{"compound": "Sn3TiSr", "space_group": "P63/mmc", "system": "(11-20) facet, t_film = 3.5 Å", "method": "SevenNet-l3i5 (machine-learned potential)", "surface energy σ [J/m^2]": 0.8}
{"compound": "Ag2AuBa4", "space_group": "C2/m", "method": "HSEsol", "calculated band-gap energy [eV]": 0.0}
{"compound": "CaRuGa2", "space_group": "R-3m", "system": "neutral Ru vacancy, 32-atom cell, from the pure elements", "method": "hybrid DFT (HSE06)", "remark": "doubtful: it includes the strain energy of another functional's geometry", "formation energy E_f [eV]": 0.8}
{"compound": "BaAuSn3", "space_group": "I4mm", "system": "(100) surface, 7.5 Å film", "method": "r2SCAN+SOC", "work function φ [eV]": 3.8}
{"compound": "CoIr3", "space_group": "R-3m", "system": "(11-20) facet, t_film = 6.7 Å", "method": "hybrid DFT (HSE06)", "calculated band-gap energy [eV]": 0.0}
{"compound": "kesterite-type copper zinc tin selenide", "system": "Zr_Cu defect (site 2 of 2), site fraction 1/10", "method": "hybrid DFT (HSE06)", "remark": "doubtful", "substitution energy E_sub [eV]": 0.5}
{"compound": "Rh2BaF12", "space_group": "P-1", "system": "O_F defect (site 2 of 6), site fraction 1/24", "method": "HISS", "remark": "doubtful", "calculated widest band gap in the vicinity of the Fermi level [eV]": 3.058}
{"compound": "VW3S5Se3", "space_group": "Pm", "system": "neutral Vac_Se defect (site 1 of 3), 24-atom simulation cell", "method": "r2SCAN+rVV10+SOC", "density of electronic states g(E) within roughly 0.4 eV on either side of the Fermi level [states/eV per atom]": 0.305}
{"compound": "Ir3Ru3W2", "space_group": "Pm", "system": "Ag_Ir defect (site 3 of 3), site fraction 1/12", "method": "optB86b-vdW", "density of electronic states g(E) within roughly 0.4 eV on either side of the Fermi level [states/eV per atom]": 0.560}
{"compound": "VAl2O5", "space_group": "Cmcm", "method": "vdW-DF-cx", "remark": "doubtful: it includes the strain energy of another functional's geometry", "formation energy from the elements [eV/atom]": -2.9}
{"compound": "PbK4F6", "space_group": "R-3c", "system": "neutral Cu_i defect, 44-atom cell, chemical potentials of the pure elements", "method": "hybrid DFT (HSE06)", "remark": "doubtful: it includes the strain energy of another functional's geometry", "formation energy E_f [eV]": 2.3}
{"compound": "β-moly disilicide", "space_group": "P6222", "system": "Fe_Mo defect, site fraction 1/9", "method": "DFT (r2SCAN)", "length of lattice vector a [Å]": 4.571, "c-axis lattice parameter [Å]": 6.551, "average bond length at the dopant site (10 nearest neighbors) [Å]": 2.578, "relative change in volume per atom [%]": -0.816}
{"compound": "W3Mo2Ni", "space_group": "Amm2", "system": "(010) surface, 8.1 Å film", "method": "HISS", "remark": "doubtful: it includes the strain energy of another functional's geometry", "surface energy σ [J/m^2]": 3.7}
{"compound": "AgSrO2", "space_group": "C2/m", "method": "DFT (r2SCAN)", "Debye temperature from elastic constants [K]": 320.5}
{"compound": "Cs2Sr2PAs", "space_group": "P4mm", "method": "LC-ωPBE", "calculated widest band gap in the vicinity of the Fermi level [eV]": 6.197, "calculated gap between the highest occupied and lowest unoccupied levels [eV]": 6.197, "shear modulus (VRH average) [GPa]": 10.10, "Hill-averaged Young's modulus [GPa]": 26.26, "elastic tensor component C11 [GPa]": 44.12, "elastic tensor component C12 [GPa]": 6.29}
{"compound": "NiPdPtCo", "space_group": "I-4m2", "method": "PET-OMat-S (machine-learned potential)", "shear modulus (VRH average) [GPa]": 86.56, "Hill-averaged Young's modulus [GPa]": 222.7, "elastic tensor component C11 [GPa]": 253.9, "elastic tensor component C12 [GPa]": 131.6, "elastic tensor component C13 [GPa]": 137.7, "elastic tensor component C33 [GPa]": 239.3}
{"compound": "Cr4N", "space_group": "Fdd2", "method": "DFT (r2SCAN)", "formation energy from the elements [eV/atom]": 0.1}
{"compound": "Ag3RbTe2", "space_group": "P-3m1", "system": "neutral H_i defect, 36-atom simulation cell", "method": "DD-RSH-CAM", "calculated gap between the highest occupied and lowest unoccupied levels [eV]": 1.615, "net spin magnetisation per cell [μ_B]": 1, "largest local spin magnetic moment μ_spin [μ_B]": 0.246}
{"compound": "Y3Ge4", "space_group": "Cmcm", "method": "DFT-PBEsol", "formation energy from the elements [eV/atom]": -0.9}
{"compound": "IrRu3", "space_group": "P63/mmc", "system": "(0001) facet, t_film = 8.6 Å", "method": "HISS", "calculated band-gap energy [eV]": 0.0}
{"compound": "rhombohedral perovskite NiLaO3", "method": "r2SCAN-L", "spin polarization near EF [%]": -2.52}
{"compound": "CdHg2ZnS4", "space_group": "P3m1", "system": "(11-20) surface, 4.0 Å film", "method": "r2SCAN+rVV10", "calculated minimum direct band gap [eV]": 2.114}
{"compound": "Hg6CdSeTe4S2", "space_group": "Cm", "method": "DFT (r2SCAN)", "Te–neighbour distance averaged over the 4 closest atoms [Å]": 2.830, "S–neighbour distance averaged over the 4 closest atoms [Å]": 2.598}
{"compound": "InNb5", "space_group": "P4/mmm", "system": "(110) facet, t_film = 4.8 Å", "method": "r2SCAN+rVV10", "work function φ [eV]": 4.6}